MoP [P-6m2, No. 187], unsupported (11-20) film with a thickness of 1.13 nm, made, 7 layers of atoms, upper face decorated with ordered chlorine adatoms (5.6 nm⁻²), J ∥ [0001], T = 300 K by PBEsol on rescaled r2SCAN geometries (remark: not checked against measurements; functionals differ widely on its moments; the adsorbed atoms are so close that they probably repel and overlap; for the clean film: very sensitive to the Fermi level) → ballistic conductance ratio G/G_clean (same crystallographic direction) 1.23